Simulation summary

1. amorphous indium gallium zinc oxide (In:Ga:Zn = 1:4:1 in atomic ratio) with interstitial oxygen, at a site where it rests at charge 0 as a peroxide ion, with O bonded to Ga at 1.85 Å, and O bonded to Ga at 1.87 Å, Ga at 2.26 Å: HSE06 (remark: a learned potential made the glass; not checked against measurements, and a related check on crystals missed; the RPA puts such levels lower in energy; one site in one model; includes a lasting rearrangement of the glass) transition level below conduction band (0/-2) 1.42 eV
2. amorphous indium gallium zinc oxide (In:Ga:Zn = 2:3:1 in atomic ratio) with interstitial oxygen, at a site where it rests at charge 0 as a peroxide ion, with O bonded to Ga at 1.94 Å, In at 2.25 Å, Ga at 2.29 Å, and O bonded to In at 2.21 Å, In at 2.35 Å: r²SCAN (remark: a learned potential made the glass; not checked against measurements, and a related check on crystals missed; a single hole may be bound too weakly; one site in one model; a lower form of another sort isn't counted) transition level below conduction band (0/-1) 0.51 eV, transition level below conduction band (-1/-2) 1.30 eV, transition level above valence band (0/-1) 0.88 eV, transition level above valence band (-1/-2) 0.10 eV
3. Zn on B's site beside a vacancy of N in free-standing monolayer h-BN: rev-vdW-DF2 (remark: the conduction band edge is a weakly bound state; such values missed their lab check) transition level below conduction band (0/-1) 0.38 eV
4. nitrogen-on-oxygen substitutional defect in InGaZnO4 (amorphous, low density, 4.75 g/cm³), at an O site originally bonded to Ga at 1.84 Å, In at 2.04 Å, In at 2.11 Å: r²SCAN (remark: a learned potential made the glass; not checked against measurements, and a related check on crystals missed; a single hole may be bound too weakly; one site in one model; the holes would rather be in the valence band) transition level below conduction band (+1/0) 1.56 eV, transition level above valence band (+1/0) -0.20 eV